DFT results

crystal, space group, case, theory, remark, result
H-terminated Si(110) (one H per top-layer Si atom), -, "O atom (in HO4Ru; bonded to Ru, and to 2 Si of the surface) of reacted RuO4 (split into HO3Ru (with H from the slab, on Si) and O (on Si)), areal coverage of 0.80 per square nanometer", PBEsol ΔSCF on r2SCAN+rVV10 geometries, not checked against measurements; other products may be lower, O 1s core-level shift (CLS) from the line of O bound to Ru in gas-phase RuO₄ -3.48 eV
unsupported (011) nanosheet comprising 8 cationic layers of m-Hf₀.₅Zr₀.₅O₂ (P21/c), -, "interleaved Hf and Zr planes, top and bottom surfaces each with 3 NH₃ adsorbed per 38 Å² cell", one-shot HSE06 on r2SCAN+rVV10 orbitals and geometries, not checked against measurements; sensitive to the arrangement of H; the k-mesh can miss a band edge, "electron affinity (E_vac − bulk E_C), higher-E_vac face -0.26 eV; E_ea relative to the bulk conduction-band edge (face with the lower vacuum energy) -0.33 eV"
porous low-k organosilicate glass (SiCOH) with two methyl groups per three Si atoms (simulated as Si₂₇C₁₈O₄₅H₅₄), -, "reaction Si-CH3 + H2S → Si-SH + CH4 of one molecule with one Si-CH3 bond, for one 1.84 Å Si–C bond selected for low product energy, attacked Si coordinated by 3 O and 1 C, leaving C by 3 H and 1 Si, at 109°, 111° and 113° to the breaking bond", PBE0-D3(BJ) on r2SCAN+rVV10 geometries, not checked against measurements; the glass is a bond-switching model, energy of the unreacted molecule adjacent to the bond vs. the isolated molecule and guest-free glass -0.39 eV
germanium dangling bond back-bonded to three germanium atoms near the interface of GeO₂ with Ge(001), -, "1.5 Å into the Ge from interface 2, total charge 0, reaction: Ge-H + H′2 → Ge-H′ + HH′", HISS, one path at one site in one model; not checked against measurements, E_rel of the initial state (ref. charge-neutral passivated site alone and free H₂) 0.25 eV; relative energy of the final state (zero = neutral passivated site alone + H₂ gas) 0.25 eV
"amorphous multicomponent oxide with In, Ga and Zn cations in a mole ratio of 2:1:3", -, "O atom (bonded to 4 Zn; 3.06 Å from the defect) at an O vacancy (charge 0; the missing O was bonded to 2 In and 2 Zn; nearest metals Zn at 1.4 Å, In at 1.8 Å, Zn at 1.9 Å, In at 2.5 Å and In at 3.5 Å)", LAK on r2SCAN geometries, such values missed their lab check; a learned potential made the glass, electric quadrupole coupling constant C_Q of the O-17 nucleus 2.86 MHz
single-silanol-terminated (101) surface of α-cristobalite SiO₂ with a hydroxyl density of 4.9 nm⁻², -, "etch step (*O)2SiCl2 + Cl2(g) → (*O)SiCl3 + *OCl (Cl2 breaking the Si-O back bond; once the site has reacted with 1 HCl), 1.63 nm² surface cell", rev-vdW-DF2//r2SCAN+rVV10, not checked against measurements, pre-reaction adsorption energy (negative = favorable) -0.36 eV; reaction energy from separated reactants to product 1.18 eV
aqueous reaction SiF3(N(CH3)(SiH3)) + H3PO4 → SiH3(NHCH3) + SiF3(OP(O)(OH)2), -, "undissociated solutes at 1 mol L⁻¹ in pure water, no explicit solvent molecules", r2SCAN-D4/SMD//B3LYP-D4, checked against only a few measurements, ΔG at 25 °C -14.1 kJ/mol
subsurface N interstitial at the Si-terminated NbSi₂(101̄2) surface, -, "least strongly bound atom of the N adlayer (4.9 nm⁻², 5 per cell), lowest-energy site at a depth of up to 2.15 Å, other adatoms remaining on the surface", rev-vdW-DF2, -, maximum host displacement Δr_max due to all N atoms in the cell 1.37 Å; N-induced host strain energy (supercell total for all N atoms) 3.89 eV
Al₇BN₈, No. 8, "substitutional Ce on the B site, atomically ordered alloy", HSE06, not converged with the cell's size; less sure for a partly filled d or f shell; the carriers may be the host's own; a charge may not be stable; the host's gap may be too narrow; not checked against measurements, transition level ε(0/2−) measured from the VBM 4.73 eV; transition level ε(0/2−) measured down from the CBM 0.32 eV
amorphous In-Ga-Zn oxide (In:Ga:Zn = 1:2:1), -, "In atom (bonded to 4 O; to 5 O without the defect; 2.88 Å from the defect) at an O vacancy (charge +2; the missing O was bonded to 1 In, 1 Ga and 1 Zn; nearest metals Zn at 2.4 Å, Ga at 2.8 Å, In at 2.9 Å, Ga at 3.1 Å and Ga at 3.2 Å)", r²SCAN, "not checked against measurements; a learned potential made the glass; without the cell's charged background, about 0.2 eV higher per unit of positive charge; with the core hole its sign may differ", "ΔE_B(In 1s, initial state) with respect to the pristine-film In average 1.05 eV; In 1s binding energy shift without final-state effects, relative to the same atom in the absence of the defect 0.40 eV"
"reactant-side complex (gas-phase protolysis, Ru(NH₂)₂Cl₂ + NH₃ → Ru(NH₂)₃Cl + HCl)", -, in the singlet electronic state, ωB97X-D3(BJ), -, H–Cl distance (bond formed in the reaction) 2.74 Å; hydrogen-chlorine bond order from Mayer analysis for the bond that the reaction forms 0.04
hexagonal boron nitride, -, "pair made of substitutional C on the B site and a B vacancy, at the measured lattice, charge -1, Cs symmetry, atom: the defect's C, with 3 N as neighbours", r²SCAN, -, single-atom spring constant k_max along the stiffest direction with all other atoms clamped 77.9 eV/Å²; self-force constant along the middle principal axis with the rest of the lattice frozen 47.9 eV/Å²; smallest eigenvalue of the on-site force-constant matrix with all other atoms held fixed 20.5 eV/Å²
[As(C₂O₄)₂(OH)₂]- (solvent: water), -, "octahedral, singlet, ligand bound by 4 carboxyl O; ligand, in any protonation state: oxalate", ωB97M-V/SMD//B3LYP-D4 with no outer waters, -, q_IAO(As) 2.12 e; mean intrinsic atomic orbital charge per oxalate ligand -1.15 e; mean IAO charge of the hydroxo ligands -0.41 e; charge of the most positive hydrogen atom in the intrinsic atomic orbital basis 0.425 e
aluminum nitride (AlN), -, "As interstitial, neutral charge state, 1 unpaired electron, defect concentration 1 × 10²⁰ cm⁻³", r2SCAN + T-matrix and Boltzmann transport, this method missed its lab check; leaves out scattering by the defect's spin or reorientation, lattice thermal conductivity perpendicular to the c axis at room temperature 99.6 W/m·K; lattice thermal conductivity along the c axis at room temperature 103 W/m·K
Al₀.₇₅Sc₀.₂₅N in the NaCl (B1) structure containing 8.33% magnesium and 8.33% zirconium on the metal sites, -, "stress-free, Al₂₈Sc₁₂Zr₄Mg₄N₄₈ SQS supercell, one configuration", LDA, not checked against measurements, lattice parameter a 4.214 Å
CH₃CHOH adsorbed on the Mo(110) surface with 2.3 preadsorbed Cp ligands per nm², -, surface cell area 1.75 nm², rev-vdW-DF2, this method missed its lab check on clean surfaces, "ΔE_form with CH₄, H₂O and H₂ gases as the energy reference 1.15 eV"
non-crystalline Al₂O₃ on top of a single MoS₂ monolayer, -, "S vacancy (charge -1; spin moment 1 μB; 1.6 Å into the monolayer MoS2 from the interface; nearest its centre are Mo at 2.3 Å, Mo at 2.5 Å and Mo at 2.5 Å) in a stack", PBEsol on HSE06+D3(BJ) geometries, atoms' shifts narrowly missed their lab check; one small model of the interface, "defect-induced initial-state Mo 3d CLS of a single atom at 3.9 Å from the centre of the defect -0.37 eV; defect-induced initial-state Mo 3d CLS of a single atom at 4.0 Å from the centre of the defect -0.36 eV; defect-induced initial-state Mo 3d CLS of a single atom at 4.1 Å from the centre of the defect -0.38 eV; defect-induced initial-state S 2p CLS of a single atom at 4.3 Å from the centre of the defect -0.37 eV; defect-induced initial-state S 2p CLS of a single atom at 4.4 Å from the centre of the defect -0.38 eV; defect-induced S 2p XPS binding energy shift in the initial-state approximation, averaged over 2 atoms located 4.5 Å from the center of the defect -0.38 eV"
"cation-anion co-doped m-HfO₂ (P21/c), Y on 3.12% of cation sites, H on 1.56% of anion sites", -, "stress-free, Hf₃₁YO₆₃H SQS supercell, one configuration", r2SCAN+rVV10, not checked against measurements, calculated bandgap (counting any defect levels) 4.62 eV
hafnium diboride (HfB₂), No. 191, interstitial Sn diffusion, optB86b-vdW on r2SCAN geometries, not checked against measurements, "activation energy for migration within the (001) plane 3.31 eV; upper bound on the migration barrier for three-dimensional diffusion 6.10 eV; ΔE (true interstitial − most stable form, on a host atom's site) 5.21 eV; direct interstitial hopping barrier (no intermediate substitutional configuration) 0.93 eV"
reaction Al(CH3CH(CH2)CH3)(Cp)* → Al(CH3CH(CH2)CH3)* + (Cp)* on Al/Cu-terminated η2-CuAl(001) (axes b < c < a), -, -, optB88-vdW//rev-vdW-DF2, this method puts whole depositions too far uphill, reaction energy with each species adsorbed separately -0.48 eV
4H-silicon carbide, No. 186, "pair made of substitutional Cl on the C site and substitutional P on the Si site, 4H polytype, charge +2, on the C site with 4 Si at 1.89 Å and the Si site with 4 C at 1.89 to 1.90 Å, atom: P with 3 C at 1.80 to 1.81 Å and 2 Si at 2.42 to 2.44 Å, part of the defect", r²SCAN, -, ground-state Bader charge of P 1.35 e
otherwise clean Ge(001)-2×1, -, "reaction F* + H* → HF(g) (recombinative desorption) at neighbouring atoms of two dimers in one row (Ge-F and Ge-H), 2.56 nm² cell", transition-state theory on rev-vdW-DF2//r2SCAN+rVV10, r2SCAN+rVV10 missed its lab check on barriers, lg(k/s⁻¹) at 300 °C 1.4; lg(k/s⁻¹) at 400 °C 3.1; lg(k/s⁻¹) at 500 °C 4.4
reaction SiBrI2* → SiBrI* + I* on C54-TiSi2(131), -, -, non-spin-polarized r2SCAN+rVV10//rev-vdW-DF2 in VASP, the same calculation in rev-vdW-DF2 missed its lab check; these minima needn't be the lowest, "E_TS − E_min, with min the local minimum just before the transition state 0.047 eV; transition-state energy relative to the local minimum just after it on the reaction path 0.357 eV"
vacuum-separated Hf₀.₅Zr₀.₅O₂ (001) slab containing 6 cation planes and constructed from the non-centrosymmetric orthorhombic structure (space group Pca2_1), -, "polar axis c, Hf and Zr in alternate planes, 1×2 cell, with 2 × (OH⁻ added on the positive face and H⁺ added on the negative face), doped with 1 Ta for Hf and 1 N for O per 53 Å² cell, dopants in the outermost cation layer at the polarization's negative face", r2SCAN+rVV10, not checked against measurements; sensitive to the arrangement of H; the k-mesh can miss a band edge, ionization energy (IE) of the surface toward which the polarization points 6.83 eV; ionisation energy at the polarisation's negative face 6.91 eV; electron affinity E_vac − E_C on the side with positive bound polarization charge 2.64 eV; electron affinity χ of the negatively poled surface 2.72 eV; calculated bandgap (counting any surface states) 4.19 eV